At the transition-state theory on ωB97M(2)//PBE0-D3(BJ) level, the gas-phase reaction Bi(OtBu)3 + H2O → Bi(OH)(OtBu)2 + tBuOH (remark: not checked against measurements; the barrier from the reactants' complex may be much higher) shows a log10 of the effective first-order rate constant in s⁻¹ for 100 Pa of coreactant at 200 °C of -1.5, a log10 of the effective first-order rate constant in s⁻¹ for 100 Pa of coreactant at 300 °C of -0.9 and a log10 of the effective first-order rate constant in s⁻¹ for 100 Pa of coreactant at 400 °C of -0.5. According to transition-state theory on PBE0-D3(BJ), the gas-phase reaction HfCp2Me2 + H2O → HfCpMe2(OH) + CpH (remark: not checked against measurements; the barrier from the reactants' complex may be much higher) has a log10 of the effective first-order rate constant in s⁻¹ for 100 Pa of coreactant at 200 °C of -6.5, a log10 of the effective first-order rate constant in s⁻¹ for 100 Pa of coreactant at 300 °C of -4.9 and a log10 of the effective first-order rate constant in s⁻¹ for 100 Pa of coreactant at 400 °C of -3.7. At the transition-state theory on CCSD(T)//PBE0-D3(BJ) level, the gas-phase reaction RhI3 + NH3 → RhI2(NH2) + HI (remark: not checked against measurements; the saddle lies below the separated products; a ground state's spin is unsure; the barrier from the reactants' complex may be much higher) shows a log10 of the effective first-order rate constant in s⁻¹ for 100 Pa of coreactant at 200 °C of -3.6, a log10 of the effective first-order rate constant in s⁻¹ for 100 Pa of coreactant at 300 °C of -2.4 and a log10 of the effective first-order rate constant in s⁻¹ for 100 Pa of coreactant at 400 °C of -1.5. According to transition-state theory on PBE0-D3(BJ), the gas-phase reaction Sn(hmds)2 + H2O → Sn(hmds)(OH) + SiMe3(NHSiMe3) (hmds: bis(trimethylsilyl)amido) (remark: not checked against measurements; the reactants first form a complex; the barrier from the reactants' complex may be much higher) has a log10 of the effective first-order rate constant in s⁻¹ for 100 Pa of coreactant at 200 °C of 3.6, a log10 of the effective first-order rate constant in s⁻¹ for 100 Pa of coreactant at 300 °C of 3.3 and a log10 of the effective first-order rate constant in s⁻¹ for 100 Pa of coreactant at 400 °C of 3.0. According to transition-state theory on ωB97M-V//PBE0-D3(BJ), the gas-phase reaction ZnMe2 + H2O → ZnMe(OH) + CH4 (remark: not checked against measurements; the barrier from the reactants' complex may be much higher) has a log10 of the effective first-order rate constant in s⁻¹ for 100 Pa of coreactant at 200 °C of -5.3, a log10 of the effective first-order rate constant in s⁻¹ for 100 Pa of coreactant at 300 °C of -3.6 and a log10 of the effective first-order rate constant in s⁻¹ for 100 Pa of coreactant at 400 °C of -2.5. According to transition-state theory on PBE0-D3(BJ), the gas-phase reaction BCl3 + H2S → BCl2(SH) + HCl (remark: not checked against measurements; the barrier from the reactants' complex may be much higher) has a log10 of the effective first-order rate constant in s⁻¹ for 100 Pa of coreactant at 200 °C of -4.6, a log10 of the effective first-order rate constant in s⁻¹ for 100 Pa of coreactant at 300 °C of -3.3 and a log10 of the effective first-order rate constant in s⁻¹ for 100 Pa of coreactant at 400 °C of -2.3. According to transition-state theory on r²SCAN-D4//PBE0-D3(BJ), the gas-phase reaction Ta(NMe2)5 + NH3 → Ta(NH2)(NMe2)4 + HNMe2 (remark: not checked against measurements; the barrier from the reactants' complex may be much higher) has a log10 of the effective first-order rate constant in s⁻¹ for 100 Pa of coreactant at 200 °C of -0.7, a log10 of the effective first-order rate constant in s⁻¹ for 100 Pa of coreactant at 300 °C of -0.3 and a log10 of the effective first-order rate constant in s⁻¹ for 100 Pa of coreactant at 400 °C of 0.0. According to transition-state theory on ωB97M-V//PBE0-D3(BJ), the gas-phase reaction SbEt3 + HF → SbEt2F + C2H6 (remark: not checked against measurements; the barrier from the reactants' complex may be much higher) has a log10 of the effective first-order rate constant in s⁻¹ for 100 Pa of coreactant at 200 °C of -11.0, a log10 of the effective first-order rate constant in s⁻¹ for 100 Pa of coreactant at 300 °C of -8.5 and a log10 of the effective first-order rate constant in s⁻¹ for 100 Pa of coreactant at 400 °C of -6.8. At the transition-state theory on ωB97M-V//PBE0-D3(BJ) level, the gas-phase reaction RuCp2 + NH3 → RuCp(NH2) + CpH (remark: not checked against measurements; the saddle lies below the separated products; the barrier from the reactants' complex may be much higher) shows a log10 of the effective first-order rate constant in s⁻¹ for 100 Pa of coreactant at 200 °C of -23.6, a log10 of the effective first-order rate constant in s⁻¹ for 100 Pa of coreactant at 300 °C of -18.9 and a log10 of the effective first-order rate constant in s⁻¹ for 100 Pa of coreactant at 400 °C of -15.5. At the transition-state theory on ωB97M-V//PBE0-D3(BJ) level, the gas-phase reaction Ru(Me-amd)2 + H2O → Ru(OH)(Me-amd) + HMe-amd (Me-amd: N,N'-dimethylacetamidinato) (remark: not checked against measurements; the saddle lies below the separated products; the barrier from the reactants' complex may be much higher) shows a log10 of the effective first-order rate constant in s⁻¹ for 100 Pa of coreactant at 200 °C of -4.5, a log10 of the effective first-order rate constant in s⁻¹ for 100 Pa of coreactant at 300 °C of -2.0 and a log10 of the effective first-order rate constant in s⁻¹ for 100 Pa of coreactant at 400 °C of -0.3. At the transition-state theory on r²SCAN-D4//PBE0-D3(BJ) level, the gas-phase reaction Rh(hfac)(chd) + H2 → RhH(chd) + Hhfac (chd: 1,3-cyclohexadiene, hfac: hexafluoroacetylacetonato) (remark: not checked against measurements; the saddle lies below the separated products; oxidative addition wasn't searched) shows a log10 of the effective first-order rate constant in s⁻¹ for 100 Pa of coreactant at 200 °C of -12.2, a log10 of the effective first-order rate constant in s⁻¹ for 100 Pa of coreactant at 300 °C of -8.1 and a log10 of the effective first-order rate constant in s⁻¹ for 100 Pa of coreactant at 400 °C of -5.3. According to transition-state theory on ωB97M(2)//PBE0-D3(BJ), the gas-phase reaction Nb(OEt)5 + SiH4 → NbH(OEt)4 + SiH3(OEt) (remark: not checked against measurements; the saddle lies below the separated products; a lower saddle may have been missed) has a log10 of the effective first-order rate constant in s⁻¹ for 100 Pa of coreactant at 200 °C of -1.7, a log10 of the effective first-order rate constant in s⁻¹ for 100 Pa of coreactant at 300 °C of -1.1 and a log10 of the effective first-order rate constant in s⁻¹ for 100 Pa of coreactant at 400 °C of -0.6. At the transition-state theory on PBE0-D3(BJ) level, the gas-phase reaction GeCl4 + NH3 → GeCl3(NH2) + HCl (remark: not checked against measurements; the barrier from the reactants' complex may be much higher) shows a log10 of the effective first-order rate constant in s⁻¹ for 100 Pa of coreactant at 200 °C of -3.9, a log10 of the effective first-order rate constant in s⁻¹ for 100 Pa of coreactant at 300 °C of -2.8 and a log10 of the effective first-order rate constant in s⁻¹ for 100 Pa of coreactant at 400 °C of -1.9. According to transition-state theory on ωB97M(2)//PBE0-D3(BJ), the gas-phase reaction Pt(MeCp)Me3 + H2O → Pt(MeCp)Me2(OH) + CH4 (remark: not checked against measurements; the barrier from the reactants' complex may be much higher) has a log10 of the effective first-order rate constant in s⁻¹ for 100 Pa of coreactant at 200 °C of -18.9, a log10 of the effective first-order rate constant in s⁻¹ for 100 Pa of coreactant at 300 °C of -15.2 and a log10 of the effective first-order rate constant in s⁻¹ for 100 Pa of coreactant at 400 °C of -12.5. According to transition-state theory on CCSD(T)//PBE0-D3(BJ), the gas-phase reaction SiH3(NMe2) + H2O → SiH3(OH) + HNMe2 (remark: not checked against measurements; the barrier from the reactants' complex may be much higher) has a log10 of the effective first-order rate constant in s⁻¹ for 100 Pa of coreactant at 200 °C of -5.7, a log10 of the effective first-order rate constant in s⁻¹ for 100 Pa of coreactant at 300 °C of -4.3 and a log10 of the effective first-order rate constant in s⁻¹ for 100 Pa of coreactant at 400 °C of -3.3. At the transition-state theory on PBE0-D3(BJ) level, the gas-phase reaction AlI3 + HF → AlFI2 + HI (remark: not checked against measurements; the saddle lies below the separated products; the reactants first form a complex; the barrier from the reactants' complex may be much higher) shows a log10 of the effective first-order rate constant in s⁻¹ for 100 Pa of coreactant at 200 °C of 6.4, a log10 of the effective first-order rate constant in s⁻¹ for 100 Pa of coreactant at 300 °C of 5.8 and a log10 of the effective first-order rate constant in s⁻¹ for 100 Pa of coreactant at 400 °C of 5.5. At the transition-state theory on r²SCAN-D4//PBE0-D3(BJ) level, the gas-phase reaction SiHMe(OEt)2 + H2O → SiHMe(OH)(OEt) + EtOH (remark: not checked against measurements; the barrier from the reactants' complex may be much higher) shows a log10 of the effective first-order rate constant in s⁻¹ for 100 Pa of coreactant at 200 °C of -7.6, a log10 of the effective first-order rate constant in s⁻¹ for 100 Pa of coreactant at 300 °C of -6.0 and a log10 of the effective first-order rate constant in s⁻¹ for 100 Pa of coreactant at 400 °C of -4.9. At the transition-state theory on PBE0-D3(BJ) level, the gas-phase reaction SiMe3(OEt) + H2O → SiMe3(OH) + EtOH (remark: not checked against measurements; the barrier from the reactants' complex may be much higher) shows a log10 of the effective first-order rate constant in s⁻¹ for 100 Pa of coreactant at 200 °C of -11.4, a log10 of the effective first-order rate constant in s⁻¹ for 100 Pa of coreactant at 300 °C of -9.1 and a log10 of the effective first-order rate constant in s⁻¹ for 100 Pa of coreactant at 400 °C of -7.4. According to transition-state theory on ωB97M(2)//PBE0-D3(BJ), the gas-phase reaction IrCl3 + NH3 → IrCl2(NH2) + HCl (remark: not checked against measurements; the products need a change of spin; the barrier from the reactants' complex may be much higher) has a log10 of the effective first-order rate constant in s⁻¹ for 100 Pa of coreactant at 200 °C of 2.4, a log10 of the effective first-order rate constant in s⁻¹ for 100 Pa of coreactant at 300 °C of 2.5 and a log10 of the effective first-order rate constant in s⁻¹ for 100 Pa of coreactant at 400 °C of 2.7. At the transition-state theory on ωB97M-V//PBE0-D3(BJ) level, the gas-phase reaction SiH2(NEt2)2 + HF → SiH2F(NEt2) + HNEt2 (remark: not checked against measurements; the barrier from the reactants' complex may be much higher) shows a log10 of the effective first-order rate constant in s⁻¹ for 100 Pa of coreactant at 200 °C of 1.2, a log10 of the effective first-order rate constant in s⁻¹ for 100 Pa of coreactant at 300 °C of 1.3 and a log10 of the effective first-order rate constant in s⁻¹ for 100 Pa of coreactant at 400 °C of 1.4. At the transition-state theory on PBE0-D3(BJ) level, the gas-phase reaction Ga(tBu)3 + H2O → Ga(tBu)2(OH) + isobutane (remark: not checked against measurements; the barrier from the reactants' complex may be much higher) shows a log10 of the effective first-order rate constant in s⁻¹ for 100 Pa of coreactant at 200 °C of -1.8, a log10 of the effective first-order rate constant in s⁻¹ for 100 Pa of coreactant at 300 °C of -1.1 and a log10 of the effective first-order rate constant in s⁻¹ for 100 Pa of coreactant at 400 °C of -0.5. According to transition-state theory on CCSD(T)//ωB97M-V, the gas-phase reaction AlEt2Cl + H2O → AlEt2(OH) + HCl (remark: not checked against measurements; the saddle lies below the separated products; the reactants first form a complex; the barrier from the reactants' complex may be much higher) has a log10 of the effective first-order rate constant in s⁻¹ for 100 Pa of coreactant at 200 °C of 2.1, a log10 of the effective first-order rate constant in s⁻¹ for 100 Pa of coreactant at 300 °C of 2.2 and a log10 of the effective first-order rate constant in s⁻¹ for 100 Pa of coreactant at 400 °C of 2.3. According to transition-state theory on CCSD(T)//PBE0-D3(BJ), the gas-phase reaction AsH3 + H2O → AsH2(OH) + H2 (remark: not checked against measurements; the barrier from the reactants' complex may be much higher) has a log10 of the effective first-order rate constant in s⁻¹ for 100 Pa of coreactant at 200 °C of -25.6, a log10 of the effective first-order rate constant in s⁻¹ for 100 Pa of coreactant at 300 °C of -20.5 and a log10 of the effective first-order rate constant in s⁻¹ for 100 Pa of coreactant at 400 °C of -16.9. According to transition-state theory on r²SCAN-D4//PBE0-D3(BJ), the gas-phase reaction SiMe3(NEt2) + H2O → SiMe2(NEt2)(OH) + CH4 (remark: not checked against measurements; the barrier from the reactants' complex may be much higher) has a log10 of the effective first-order rate constant in s⁻¹ for 100 Pa of coreactant at 200 °C of -17.7, a log10 of the effective first-order rate constant in s⁻¹ for 100 Pa of coreactant at 300 °C of -14.4 and a log10 of the effective first-order rate constant in s⁻¹ for 100 Pa of coreactant at 400 °C of -12.0. According to transition-state theory on ωB97M(2)//PBE0-D3(BJ), the gas-phase reaction Rh(iPr-amd)(cod) + NH3 → Rh(NH2)(cod) + HiPr-amd (cod: 1,5-cyclooctadiene, iPr-amd: N,N'-diisopropylacetamidinato) (remark: not checked against measurements; the saddle lies below the separated products; the barrier from the reactants' complex may be much higher) has a log10 of the effective first-order rate constant in s⁻¹ for 100 Pa of coreactant at 200 °C of -6.9, a log10 of the effective first-order rate constant in s⁻¹ for 100 Pa of coreactant at 300 °C of -3.9 and a log10 of the effective first-order rate constant in s⁻¹ for 100 Pa of coreactant at 400 °C of -1.8. According to transition-state theory on r²SCAN-D4//PBE0-D3(BJ), the gas-phase reaction SnMe4 + H2S → SnMe3(SH) + CH4 (remark: not checked against measurements; the barrier from the reactants' complex may be much higher) has a log10 of the effective first-order rate constant in s⁻¹ for 100 Pa of coreactant at 200 °C of -10.6, a log10 of the effective first-order rate constant in s⁻¹ for 100 Pa of coreactant at 300 °C of -8.1 and a log10 of the effective first-order rate constant in s⁻¹ for 100 Pa of coreactant at 400 °C of -6.3. At the transition-state theory on CCSD(T)//PBE0-D3(BJ) level, the gas-phase reaction GaMe3 + NH3 → GaMe2(NH2) + CH4 (remark: not checked against measurements; the barrier from the reactants' complex may be much higher) shows a log10 of the effective first-order rate constant in s⁻¹ for 100 Pa of coreactant at 200 °C of -5.8, a log10 of the effective first-order rate constant in s⁻¹ for 100 Pa of coreactant at 300 °C of -4.3 and a log10 of the effective first-order rate constant in s⁻¹ for 100 Pa of coreactant at 400 °C of -3.2. According to transition-state theory on CCSD(T)//PBE0-D3(BJ), the gas-phase reaction Se(OMe)2 + H2O → Se(OH)(OMe) + MeOH (remark: not checked against measurements; the barrier from the reactants' complex may be much higher) has a log10 of the effective first-order rate constant in s⁻¹ for 100 Pa of coreactant at 200 °C of -11.5, a log10 of the effective first-order rate constant in s⁻¹ for 100 Pa of coreactant at 300 °C of -9.0 and a log10 of the effective first-order rate constant in s⁻¹ for 100 Pa of coreactant at 400 °C of -7.3. According to transition-state theory on PBE0-D3(BJ), the gas-phase reaction Zr(NEtMe)4 + NH3 → Zr(NH2)(NEtMe)3 + HNEtMe (remark: not checked against measurements; the barrier from the reactants' complex may be much higher) has a log10 of the effective first-order rate constant in s⁻¹ for 100 Pa of coreactant at 200 °C of 0.3, a log10 of the effective first-order rate constant in s⁻¹ for 100 Pa of coreactant at 300 °C of 0.6 and a log10 of the effective first-order rate constant in s⁻¹ for 100 Pa of coreactant at 400 °C of 0.8. At the transition-state theory on CCSD(T)//PBE0-D3(BJ) level, the gas-phase reaction BiMe3 + HF → BiMe2F + CH4 (remark: not checked against measurements; the barrier from the reactants' complex may be much higher) shows a log10 of the effective first-order rate constant in s⁻¹ for 100 Pa of coreactant at 200 °C of -9.3, a log10 of the effective first-order rate constant in s⁻¹ for 100 Pa of coreactant at 300 °C of -7.1 and a log10 of the effective first-order rate constant in s⁻¹ for 100 Pa of coreactant at 400 °C of -5.5. According to transition-state theory on ωB97M-V//PBE0-D3(BJ), the gas-phase reaction TeCl2 + NH3 → TeCl(NH2) + HCl (remark: not checked against measurements; the saddle lies below the separated products; the barrier from the reactants' complex may be much higher) has a log10 of the effective first-order rate constant in s⁻¹ for 100 Pa of coreactant at 200 °C of -0.1, a log10 of the effective first-order rate constant in s⁻¹ for 100 Pa of coreactant at 300 °C of 0.3 and a log10 of the effective first-order rate constant in s⁻¹ for 100 Pa of coreactant at 400 °C of 0.6. At the transition-state theory on ωB97M(2)//PBE0-D3(BJ) level, the gas-phase reaction Zn(dmap)2 + H2O → Zn(OH)(dmap) + Hdmap (dmap: 1-dimethylamino-2-propoxo) (remark: not checked against measurements; the saddle lies below the separated products; the reactants first form a complex; the barrier from the reactants' complex may be much higher) shows a log10 of the effective first-order rate constant in s⁻¹ for 100 Pa of coreactant at 200 °C of 4.3, a log10 of the effective first-order rate constant in s⁻¹ for 100 Pa of coreactant at 300 °C of 4.0 and a log10 of the effective first-order rate constant in s⁻¹ for 100 Pa of coreactant at 400 °C of 3.8.